{"formula": "W-Mo-Ru compound W16Mo15Ru", "sg": "No. 8", "xc": "r2SCAN", "average volume per atom [Å³/atom]": 15.7}
{"formula": "NiZnAs", "sg": "Pnma", "xc": "r2SCAN", "B_0 [GPa]": 116}
{"formula": "Ba4Sb6O19", "sg": "No. 141", "xc": "HSE06", "theoretical band-gap energy [eV]": 2.02}
{"formula": "copper tin arsenide (CuSn2As3)", "sg": "No. 9", "case": "(100) surface", "xc": "r2SCAN+rVV10", "surface energy [J m-2]": 0.78}
{"formula": "SrMgSn2O6", "sg": "P42/nmc", "xc": "r2SCAN+U, scaled to measurement", "r2SCAN+U-derived photon energy of Mn(II) emission [eV]": 2.45}
{"formula": "BeSi4O9", "sg": "Aem2", "xc": "HSE06", "N_v*K* (electrons, HSE06)": 1, "HSE06 conduction-band effective mass in the light-mass direction [m_0]": 0.51, "effective mass m* of electrons along the axis of largest mass from the HSE06 hybrid functional [m_0]": 0.53, "smallest HSE06 direct gap between the first and second conduction bands near the band edge [eV]": 1.06, "assured Fermi surface complexity factor for electrons from HSE06": 1, "assured HSE06 electron DOS effective mass [m_0]": 0.52}
{"formula": "potassium hafnium tantalum nitride (KHf4Ta2N9)", "sg": "No. 2", "xc": "r2SCAN", "magnetic moment [μB/atom]": 0.00}
{"formula": "KIrSeS", "sg": "No. 164", "xc": "r2SCAN", "average volume per atom [Å³/atom]": 21.7}